Simulation summary

Calculations on strontium gallate (P21, No. 4) with DFT-r2SCAN yield a C44 of 44.1 GPa, a C55 of 49.0 GPa, a C66 of 34.9 GPa, a C15 of 7.9 GPa, a C25 of -3.3 GPa and a C35 of 1.7 GPa.
Calculations on YCu4Al2 (I4/mmm) with DFT-r2SCAN yield a C11 of 221 GPa, a C12 of 92.6 GPa, a C13 of 52.2 GPa, a C33 of 243 GPa, a C44 of 52.6 GPa and a C66 of 41.5 GPa.
With DFT-r2SCAN, we obtain for SrNi5Si2 (Immm, No. 71) a C11 of 173 GPa, a C12 of 85.6 GPa, a C13 of 67.2 GPa, a C22 of 263 GPa, a C23 of 59.3 GPa and a C33 of 183 GPa.
With DFT-r2SCAN, we obtain for MnGaB (Cmmm, No. 65) a C44 of 79.4 GPa, a C55 of 139 GPa and a C66 of 78.9 GPa.
Calculations on Bi2CuRuO6 (P21/c) with DFT-r2SCAN (remark: elastically unstable) yield a C44 of 74.6 GPa, a C55 of 47.3 GPa, a C66 of -18.1 GPa, a C15 of 25.3 GPa, a C25 of 7.9 GPa and a C35 of 25.1 GPa.
With DFT-r2SCAN, we obtain for Hg(OH)F (P212121) a C44 of 6.2 GPa, a C55 of 13.3 GPa and a C66 of 15.2 GPa.
With DFT-r2SCAN, we obtain for AgTaP2O6(P2O7) (P212121, No. 19) a C11 of 82.7 GPa, a C12 of 19.4 GPa, a C13 of 24.9 GPa, a C22 of 133 GPa, a C23 of 5.6 GPa and a C33 of 43.1 GPa.
Calculations on BaPd2Zn3 (Cmcm, No. 63) with DFT-r2SCAN yield a C44 of 32.9 GPa, a C55 of 18.7 GPa and a C66 of 15.1 GPa.
With DFT-r2SCAN, we obtain for RhPdZnAl (P4mm, No. 99) a C11 of 247 GPa, a C12 of 164 GPa, a C13 of 150 GPa, a C33 of 243 GPa, a C44 of 100 GPa and a C66 of 105 GPa.
Calculations on potassium aluminate (Fd-3m, No. 227) with DFT-r2SCAN yield a C11 of 120 GPa, a C12 of 89.2 GPa and a C44 of 76.8 GPa.
With DFT-r2SCAN, we obtain for Ag5ScF8 (C2, No. 5) a C44 of 4.5 GPa, a C55 of 5.2 GPa, a C66 of 3.7 GPa, a C15 of -2.3 GPa, a C25 of -5.0 GPa and a C35 of -5.2 GPa.
Calculations on Bi6CoO8(SO4)2 (C2, No. 5) with r²SCAN+U yield a C46 of -2.6 GPa.
With DFT-r2SCAN, we obtain for D022 VNi3 a C11 of 324 GPa, a C12 of 213 GPa, a C13 of 187 GPa, a C33 of 349 GPa, a C44 of 151 GPa and a C66 of 161 GPa.
With DFT-r2SCAN, we obtain for Mg8SnBi2 (C2/m, No. 12) a C44 of 18.6 GPa, a C55 of 17.0 GPa, a C66 of 17.7 GPa, a C15 of 7.8 GPa, a C25 of -7.2 GPa and a C35 of -5.6 GPa.
Calculations on Mg6Pd5Cu (Immm, No. 71) with DFT-r2SCAN yield a C44 of 60.4 GPa, a C55 of 7.6 GPa and a C66 of 60.1 GPa.
Calculations on HfTaB3 (Cmcm, No. 63) with DFT-r2SCAN yield a C44 of 239 GPa, a C55 of 276 GPa and a C66 of 267 GPa.
Calculations on ScAgZnSn (Pmmm, No. 47) with DFT-r2SCAN yield a C11 of 135 GPa, a C12 of 71.8 GPa, a C13 of 60.5 GPa, a C22 of 134 GPa, a C23 of 55.9 GPa and a C33 of 110 GPa.
With DFT-r2SCAN, we obtain for Mg2AlSi2 (P4/mbm, No. 127) a C11 of 131 GPa, a C12 of 83.6 GPa, a C13 of 37.3 GPa, a C33 of 109 GPa, a C44 of 13.9 GPa and a C66 of 70.8 GPa.
With DFT-r2SCAN, we obtain for BiMnS2Br (C2/m) a C44 of 25.1 GPa, a C55 of 24.7 GPa, a C66 of 31.6 GPa, a C15 of 6.3 GPa, a C25 of 5.7 GPa and a C35 of -1.4 GPa.
With DFT-r2SCAN, we obtain for Nb2VW2Mo4 (C2/m, No. 12) a C46 of 0.9 GPa.
With DFT-r2SCAN, we obtain for BaFeGe2 (C2/m, No. 12) a C46 of -3.9 GPa.
Calculations on niobium digermanide (I4/mmm, No. 139) with DFT-r2SCAN yield a C11 of 245 GPa, a C12 of 119 GPa, a C13 of 76.8 GPa, a C33 of 332 GPa, a C44 of 155 GPa and a C66 of 166 GPa.
With r²SCAN+U+rVV10, we obtain for Mn(H2PO4)2·2H2O (P21/c) a C11 of 68.4 GPa, a C12 of 38.0 GPa, a C13 of 31.2 GPa, a C22 of 99.2 GPa, a C23 of 49.0 GPa and a C33 of 84.5 GPa.
With r²SCAN+U, we obtain for CaLaFeSnO6 (Pc) a C11 of 281 GPa, a C12 of 123 GPa, a C13 of 123 GPa, a C22 of 267 GPa, a C23 of 115 GPa and a C33 of 271 GPa.